Computed values

formula	system	method	remark	equilibrium defect charge at EF − EV = 0, referenced to the 4H-SiC valence band [e]	q at EF = E_CBM (4H-SiC) [e]
interstitial H near the interface of SiO2 on the polar faces of 4H-SiC	3.1 Å into the amorphous SiO2 from interface 2, the C face, (000-1), of 4H-SiC against SiO2, bonded to 1 O at charge +1, bonded to 1 O at charge -1	HISS	one site in one model; shallow levels aren't counted; its rebonding leaves an atom further out short of a bond; the H stays a proton, with its electrons on the stack's own atoms	1	-1